First-principles data

* nickel manganese oxide (NiMn₂O₆) (C2/m): r2SCAN+U+rVV10 nearest-neighbour bond length d(Ni–O) 1.87 angstrom, nearest-neighbour bond length d(Mn–O) 1.90 angstrom
* intermetallic MgGa₄ (Imma): r2SCAN nearest-neighbour Ga–Ga distance 2.69 angstrom, nearest-neighbour bond length d(Mg–Ga) 2.84 angstrom
* C₃₂H₂₄N₂O₂ (C2): r2SCAN+rVV10 nearest-neighbour bond length d(C–H) 1.08 angstrom, nearest-neighbour bond length d(C–O) 1.23 angstrom, nearest-neighbour bond length d(C–N) 1.36 angstrom, nearest-neighbour C–C distance 1.38 angstrom
* C8H8Br4 (P21/c): r2SCAN+rVV10 nearest-neighbour bond length d(C–H) 1.09 angstrom, nearest-neighbour C–C distance 1.34 angstrom, nearest-neighbour bond length d(C–Br) 1.90 angstrom